DFT results

Compound	Symmetry	Case	Functional	Result
Hf₆PdGa₂	P6̄2m	(101̄0)-oriented surface, 20.2 Å thick layer	mBEEF	theoretical Eg 0.00 eV
Sr₃Mg₄Au₄	Immm	lithium-for-gold substitution (9-fold site), 1 of 12 replaced	DFT-PBEsol	electronic density of states near the Fermi level (within about 0.4 eV) 0.508 states/eV per atom
Cr₂Ta₂C₃	C2/m	-	HISS	theoretical Eg 0.00 eV
In₃Te	Pnma	(001)-oriented surface, 6.5 Å thick layer	DFT-HSE06	electronic density of states near the Fermi level (within about 0.2 eV) 0.313 states/eV per atom